Calculated properties

r2SCAN gives LiZrAu₂Sn₂ (I-42d, No. 122) a formation energy of -0.53 eV/atom.

r2SCAN predicts that ThFe2P2 (I4/mmm) has a formation energy of -0.86 eV/atom.